Simulation summary

[ωB97M-V//ωB97X-D3(BJ)] gaseous RuH2(PF3)3, name: dihydridotris(trifluorophosphine)ruthenium: energy of the rearranged cation relative to the cation at the neutral geometry = -1.72 eV, energy change of the anion on relaxation from the neutral geometry = -0.54 eV
[ωB97M-V//ωB97X-D3(BJ)] gaseous RuCpEt, name: (cyclopentadienyl)(ethyl)ruthenium: energy change on structural relaxation of the cation after vertical ionization = -0.34 eV, energy change of the anion on relaxation from the neutral geometry = -0.24 eV
[ωB97M-V//ωB97X-D3(BJ)] gaseous CdBr, name: cadmium monobromide: energy change on structural relaxation of the cation after vertical ionization = -0.08 eV, energy change of the anion on relaxation from the neutral geometry = -0.26 eV
[ωB97M-V//ωB97X-D3(BJ)] gaseous RhCp(CO)(NMe3), name: carbonyl(cyclopentadienyl)(trimethylamine)rhodium: energy change on structural relaxation of the cation after vertical ionization = -0.29 eV